{"compound": "Cu interstitial defect near the interface between SiO2 and the underlying Si3N4", "system": "0.5 Å into the amorphous SiO2 from interface 2, bonded to 2 N + 2 O at charge +2, bonded to 1 N + 1 O + 2 Si at charge -1", "method": "HSE06", "remark": "one site in one model; one charge is only metastable; its depth differs with its charge; this method missed its lab check", "thermodynamic charge-state transition energy (+2/+1) measured from the valence band top of amorphous Si3N4 [eV]": -0.30, "(+2/+1) charge transition level below the CBM of amorphous Si3N4 [eV]": 4.75, "thermodynamic charge-state transition energy (+2/+1) measured from the valence band top of amorphous SiO2 [eV]": 2.03, "(+2/+1) charge transition level below the CBM of amorphous SiO2 [eV]": 5.44}